Calculated properties

Pb2ZrSnO6 (P4mm) by HSE06@PBE => calculated band gap 3.47 eV
orthorhombic silicon disulfide, biaxially strained by +1.6% in the (001) plane by r2SCAN+D4 => calculated band gap 3.22 eV
Sn$_2$SbNbO$_6$ (#38) by HSE06 => calculated band gap 1.92 eV
cubic CsO$_4$Cl, biaxially strained by +2.4% in the (001) plane, cell otherwise fixed by PBE0@PBE => calculated band gap 7.85 eV
Y$_3$LuO$_6$ (#146) by MS2 => calculated band gap 4.60 eV
VTaC$_2$ (#166), biaxially strained by +1% in the (0001) plane by PBE => calculated band gap 0.00 eV
Cs2Te3 (Cmc21) by PBEsol => calculated band gap 0.51 eV
chalcopyrite copper aluminum disulfide by r2SCAN0 => calculated band gap 4.04 eV; vs lab value: band gap = 3.5 eV (chalcopyrite, direct)
BaSrHfTiO6 (P4/nmm), -0.75% biaxial strain in the (001) plane by HSE06 => calculated band gap 3.34 eV
In3TeSeS (Cm) by HSE06@PBE => calculated band gap 1.11 eV
anti-K2NiF4-type Sr$_4$P$_2$O, biaxially strained by +4.5% in the (001) plane by PBE+D3 => calculated band gap 0.96 eV
Bi$_3$Sb$_5$ (#160) by r2SCAN+SOC => calculated band gap 0.00 eV
Hf$_3$Si$_3$N$_8$ (#5), under 5 GPa by GLLB-SC => calculated band gap 3.56 eV
GaAl5As6 (Pmm2), +1% uniaxial strain along [010] by PBE0@PBE => calculated band gap 2.63 eV
Ag2PbO2 (C2/c) by PBE0@PBE => calculated band gap 3.17 eV
WRuIrCo (Pmmm), +1.5% uniaxial strain along [100] by r2SCAN => calculated band gap 0.00 eV